First-principles data

Ag(001) on Ti-ended Ti2SC(0001) (211 MAX structure) / r2SCAN+rVV10 / work of separation: 3.28 J/m² / work of adhesion (at most twice the metal's surface energy): 2.59 J/m² / contact angle: 0 degrees / spacing: 2.31 Å
Ir (110) deposited on TiAl (110) / r2SCAN+rVV10 / work of separation: 5.74 J/m² / shortest distance across: 2.36 Å / contact potential: 0.84 eV
Cr (110) in contact with Sr-ended SrHfO3 (010) / r2SCAN+rVV10 (remark: this method failed a lab check: a work of adhesion's change between two substrates) / work of separation: 1.12 J/m² / work of adhesion (at most twice the metal's surface energy): 1.12 J/m² / contact angle: 130 degrees
Fm-3m MgO(100) on F-43m CdS(100) / r2SCAN+rVV10 with HSE06 band edges / valence offset (film less substrate): -0.71 eV / conduction offset (film less substrate): 3.87 eV